Calculated properties

clean Ru(0001) vs. amorphous Ta2O5 with 4.7 OH/nm², initial uptake of bis(ethylcyclopentadienyl)ruthenium after the inhibitor bis(dimethylamino)dimethylsilane (100 Pa; a full layer wherever it stays), precursor gas at 10 Pa; transition-state theory on r2SCAN+rVV10 (no better than guessing on published processes) (remark: this method missed its lab check on sticking probabilities; first steps on ideal surfaces, not a film's selectivity; one patch of a glass that a learned potential made; the slab has a lower form; this approach missed its lab check on selectivity; uptake on Ru(0001) is rough); log10[uptake rate on Ru(0001) / uptake rate on Ta2O5] at 150 °C: 64.0